First-principles data

When Al2CuAgS4 (space group I-4, #82) is calculated with PET-OMAD-S (machine-learned potential), the Hill-averaged shear modulus G_H is 24.50 GPa, the Hill-averaged Young's modulus is 66.69 GPa, the C11 is 100.6 GPa, the C12 is 70.82 GPa, the C13 is 68.89 GPa and the C33 is 100.8 GPa.